DFT results

c-indium oxide, complex formed by the O self-interstitial and a Ga-on-In substitution, charge +1, spin 1/2, on the In site with 6 O at a mean 2.19 Å, about C1 symmetry, nucleus: In with 6 O at 2.09 to 2.23 Å, 3.17 Å from the atom with the most spin by DD-PBE0 on HSE06 geometries => e²Qq/h of ¹¹⁵In 177 MHz, atomic spin population (Voronoi partitioning) 0.000 electrons